First-principles data

With PET-OMat-S (machine-learned potential), we obtain for Ni2GeSi in P21 (+2% biaxial strain in the (001) plane, other dimensions held) an elastic strain energy of 9.084 meV/atom and a half-trace of the in-plane stress tensor (compression negative) of 5.565 GPa.